Simulation summary

With RPBE + Boltzmann transport, we obtain for Pd3Be in Cmcm, #63 (remark: the same calculation in r2SCAN missed its lab check) a ρ_a(673 K), phonon-limited of 10.2 micro-ohm cm, a phonon-limited electrical resistivity along b at 673 K of 15.2 micro-ohm cm, a ρ_ph along the c axis at 673 K of 20.9 micro-ohm cm and a ρ_ph,avg at 673 K (average over directions) of 14.2 micro-ohm cm.